Simulation summary

| Formula | System | Method | Remark | Surface excess energy per unit area, averaged over the top and bottom surfaces and referenced to the crystal and free HF and H2O at 0 K [J m⁻²] | Formation energy relative to bulk monoclinic P21/c and gas-phase HF and H2O at 0 K [meV per cation] | Magnitude of the vacuum-level offset between the two faces [eV] |
|---|---|---|---|---|---|---|
| a free-standing (110) film of 4 cation layers cut from tetragonal (P42/nmc) ZrO2 | indexed on a 3.6 × 3.6 × 5.2 Å cell, with 2 × (O replaced by 2 F) on each face per 26 Å² cell | HSE06 on r²SCAN+rVV10 geometries | not checked against measurements; the film left that phase as it relaxed, and what it became depends on the search | -1.554 | -546.1 | 0.00 |